Simulation summary

Compound  Symmetry  System  Theory  Remark  E_f [eV]  expt.
GeSi2N4  P21/m, #11  Vac_Si⁰ center (site 1 of 2), 28-site supercell, all Δμ = 0 relative to the elemental phases  GGA-PBEsol  doubtful: it includes the strain energy of another functional's geometry  11.73  -
Cu3TeS3Cl  Cm, #8  Vac_Te⁰ center, biaxially strained by +0.5% in the (11-20) plane, supercell of 32 atoms, pure-element chemical potentials  GGA-PBE  -  1.59  -
GeSc2Se2Te2  R3m  neutral Sc vacancy (next to 3 Se and 3 Te), 28-atom cell, from the pure elements  rVV10  -  3.15  -
NbWMoSi6  I4mm, #107  Vac_Nb⁰ center, 36-site supercell, all Δμ = 0 relative to the elemental phases  rSCAN  doubtful: it includes the strain energy of another functional's geometry  4.79  -
skutterudite cobalt triantimonide  -  Vac_Co⁰ center, supercell size: 32 atoms, chemical potential limit: Sb-rich  AM05  doubtful: it includes the strain energy of another functional's geometry  1.31  -
PtSeTe  P3m1, #156  Te_Se⁰ center, 27-site supercell, all Δμ = 0 relative to the elemental phases  SevenNet-0 (machine-learned potential)  doubtful: it includes the strain energy of another functional's geometry  0.20  -
Ga7AlAs8  Pm  neutral As-on-Ga antisite (site 5 of 5), 32-atom cell, from the pure elements  r²SCAN  -  2.37  -
In2GaAlO6  P-6m2, #187  Vac_O⁰ center (next to 3 Al), 30-site supercell, all Δμ = 0 relative to the elemental phases  GGA-PBEsol  -  6.15  -
Mo3ReTe8  Pmm2, #25  Mo_Te⁰ center (site 4 of 4), 24-site supercell, all Δμ = 0 relative to the elemental phases  SCAN  doubtful: it includes the strain energy of another functional's geometry  4.28  -
gold  I4/mmm, #139  Vac_Au⁰ center, biaxially strained by +1.6% in the (001) plane, supercell of 27 atoms, pure-element chemical potentials  GGA-PBEsol  -  0.55  Au (fcc, Fm-3m): vacancy formation energy = 0.94 eV (monovacancy, quenching)
Cu3Se2  Cm  neutral Cu vacancy (7-fold site), 30-atom cell, Cu-rich  r²SCAN  -  0.47  -
Na2AuSn  F-43m  neutral Au-on-Na antisite (next to 4 Na and 4 Sn), 32-atom cell, from the pure elements  r²SCAN  doubtful: it includes the strain energy of another functional's geometry  -0.13  -
NiAs-type SnCu  P63/mmc, #194  Sn_Cu⁰ center, supercell size: 32 atoms, chemical potential limit: Cu-rich  r²SCAN  doubtful  1.42  -
CsCl  Cmmm  neutral Cs vacancy, under -3% of biaxial strain in the (110) plane, 32-atom cell, Cl-rich  GGA-PBE  doubtful: it includes the strain energy of another functional's geometry  0.52  -
Ga3Al2N5  Cm  neutral Ga vacancy (site 1 of 3), 30-atom cell, from the pure elements  GGA-PBEsol  -  7.57  -
NaSnP  P63mc  neutral Na vacancy, 24-atom cell, from the pure elements  PBE+D3  doubtful: it includes the strain energy of another functional's geometry  1.66  -
ZnTe  F-43m  neutral H interstitial, 32-atom cell, Te-rich  RPBE  doubtful: it includes the strain energy of another functional's geometry  2.23  -
Mg6CdZnO8  P4/mmm, #123  Vac_Mg⁰ center (site 3 of 3), 32-site supercell, all Δμ = 0 relative to the elemental phases  GGA-PBE  -  7.04  -
3C-silicon carbide  -  C_Si⁰ center, supercell size: 54 atoms, chemical potential limit: C-rich  GGA-PBEsol  -  3.12  -
CaAg4Bi2  R-3m, #166  Bi_i⁰ center, 28-site supercell, all Δμ = 0 relative to the elemental phases  PET-MAD-S 1.6 (machine-learned potential)  -  1.81  -
cubic Laves phase HfZn2  -  Vac_Hf⁰ center, supercell size: 24 atoms, chemical potential limit: Zn-rich  GGA-PBE  -  0.88  -
ordered In0.8Al0.2As  Cm, #8  Vac_As⁰ center (site 3 of 5), 30-site supercell, all Δμ = 0 relative to the elemental phases  r²SCAN  doubtful  2.77  -
InGaAl2O6  R3, #146  In_Al⁰ center (site 1 of 2), 40-site supercell, all Δμ = 0 relative to the elemental phases  GGA-PBE  doubtful  4.35  -
nisbite (nickel diantimonide)  -  Sb_i⁰ center, supercell size: 24 atoms, chemical potential limit: Ni-rich  GGA-PBE  -  2.62  -